OsSi2P4 [Pmn2_1] by r²SCAN → calculated density 5.31 g/cc, cohesive energy Ec 4.72 eV atom⁻¹
Ba4S3Cl2 [R-3m] by G0W0@r2SCAN, before the exciton → calculated fundamental gap from G0W0 without electron–hole interaction 4.44 eV
Sm3PbC [Pm-3m] by r²SCAN → calculated density 8.71 g/cc, E_hull (compound itself excluded from the hull) -75 meV/atom, DOS(EF) 0.40 per eV per atom
MgCrO2 [I4/mcm] by r2SCAN+U → maximum local magnetic moment 2.81 μB, magnetization 0.00 T, ferromagnetic stabilization energy relative to the lowest competing magnetic order -360 meV per magnetic atom
CsCrS2 [R-3m] by r²SCAN (remark: the magnetic order is undecided) → net spin moment 0.75 Bohr magnetons per atom
Tl2PbTe2 [R-3m] by HSE → calculated band gap 0.56 eV
chalcopyrite CdGeAs2 [I-42d] by r²SCAN → energy liberated on incorporation of O2 5.30 eV per molecule, first-step O2 uptake by mass 9.6 %
SrHfN2 [I4_1/amd] by HSE → average volume per atom 14.4 Å3/atom
LiCuW4O12 [Immm] by r²SCAN → enthalpy of formation -2.15 eV atom⁻¹
Na2CrO2F [P63mc] by GGA-PBE → enthalpy of formation -2.12 eV atom⁻¹
BaZnGe [P6_3/mmc] by GGA-PBE → net spin moment 0.00 Bohr magnetons per atom
SrHgTe2 [R-3m] by HSE → calculated band gap 0.69 eV
Lu2CrO6 [Ccce] by HSE → calculated min. direct gap 2.55 eV
NiAs-type titanium monoantimonide by r²SCAN → calculated density 6.39 g/cc, E_hull (compound itself excluded from the hull) -59 meV/atom, cohesive energy Ec 4.18 eV atom⁻¹, DOS(EF) 0.83 per eV per atom
NaCr2O4 [Pnma] by r2SCAN+U+rVV10 → average volume per atom 9.7 Å3/atom
Cs2TeO3 [P-3] by GGA-PBE → net spin moment 0.00 Bohr magnetons per atom
Lu2GeO [P4/nmm] by HSE → average volume per atom 19.0 Å3/atom
Co2NiGa [I-4m2] by GGA-PBE → net spin moment 0.69 Bohr magnetons per atom
BaCu2O3 [Cmmm] by r²SCAN → calculated density 5.79 g/cc, E_hull (compound itself excluded from the hull) 6 meV/atom, cohesive energy Ec 4.55 eV atom⁻¹
Mg2TcO4 [Imma] by HSE → enthalpy of formation -2.30 eV atom⁻¹
TaIr7 [Fmmm] by r²SCAN → shear elastic modulus 204 GPa, Young modulus 515 GPa
potassium metaplumbate [Cmc2_1] by GGA-PBE → enthalpy of formation -1.22 eV atom⁻¹
IrTeCl [Pmn2_1] by r2SCAN+D4 → net spin moment 0.00 Bohr magnetons per atom
YRh3Si2 [Imma] by r²SCAN → net spin moment 0.00 Bohr magnetons per atom
CsFeBr2F [I4/mmm], element: Fe by PBEsol+U+V → average linear-response Hubbard U 5.72 eV, average metal–ligand intersite Hubbard V from linear response 0.15 eV, fraction of d character at the top of the valence band in PBEsol+U+V 11 %
KBiNi2O4 [P4/mmm] by r2SCAN+rVV10 → enthalpy of formation -1.16 eV atom⁻¹
LiFeF3 [Fddd] by r2SCAN+U → enthalpy of formation -2.74 eV atom⁻¹
Lu2ScAu2 [P4/mbm] by DFT-LDA → net spin moment 0.00 Bohr magnetons per atom
TiV4Al2C3 [R-3m] by r²SCAN → B0 193 GPa
K2NiO2 [I4/mmm] by r2SCAN+rVV10 → calculated band gap 1.83 eV
CaEuAlO4 [I4mm] by r²SCAN → maximum local magnetic moment 6.00 μB, magnetization 0.87 T, ferromagnetic stabilization energy relative to the lowest competing magnetic order 2 meV per magnetic atom
C14 ZrMn2 [P6_3/mmc] by GGA-PBE → maximum local magnetic moment 1.26 μB, magnetization 0.34 T, absolute spin polarisation at the Fermi level 41 %, ferromagnetic stabilization energy relative to the lowest competing magnetic order 7 meV per magnetic atom